Simulation summary

Compound & Space group & Method & Result \\
\hline
KCoO₂ & P4/nmm & r2SCAN+U & elastic tensor component C11 116 GPa; elastic tensor component C12 113 GPa; elastic tensor component C13 40.1 GPa; elastic tensor component C33 95.4 GPa; elastic tensor component C44 22.4 GPa; elastic tensor component C66 80.1 GPa \\
Au₂Al & Pnma & r²SCAN & bare plasma frequency ωpl 6.65 eV; RMS Fermi velocity 11.4 ×10⁵ m/s; electrical resistivity times electron MFP 13.5 ×10⁻¹⁶ Ω m²; ħω_p,min 5.65 eV; largest principal plasma frequency 7.33 eV; electrical resistivity times electron mean free path (ρ·λ) for transport along the best axis 11.2 ×10⁻¹⁶ Ω m² \\
Fr₂YInI₆ & Fm3̄m & r2SCAN+rVV10 & energy spacing of the two uppermost valence bands 1.25 eV \\
CuIn₂SbO₆ & R3 & r²SCAN & Cu 3d PDOS at EF (states/eV/Cu atom) 1.09; In 5s PDOS at EF (states/eV/In atom) 0.005; In 5p PDOS at EF (states/eV/In atom) 0.003; Sb 5s PDOS at EF (states/eV/Sb atom) 0.002; Sb 5p PDOS at EF (states/eV/Sb atom) 0.002; O 2p PDOS at EF (states/eV/O atom) 0.027 \\
Ba₄GaSbO₈ & Cmmm & r²SCAN & abs(CQ) for Sb 54.1 MHz; highest pure quadrupole resonance frequency of antimony 16.2 MHz \\
C₁₀H₁₀Cu₃N₄O₁₂ & P2₁/c & r2SCAN+rVV10 & elastic tensor component C44 10.6 GPa; elastic tensor component C55 10.2 GPa; elastic tensor component C66 51.5 GPa; elastic tensor component C15 19.1 GPa; elastic tensor component C25 8.6 GPa; elastic tensor component C35 -0.8 GPa \\
Ca₃MgCu & P2₁/m & r²SCAN & DOS(EF) 0.79 per eV per atom \\
C₁₈H₁₈N₂O₂ & P1̄ & r2SCAN+rVV10 & dNN(H–N) 1.02 Å; dNN(C–H) 1.08 Å; dNN(C–O) 1.22 Å; NN C–C separation 1.35 Å; dNN(C–N) 1.35 Å \\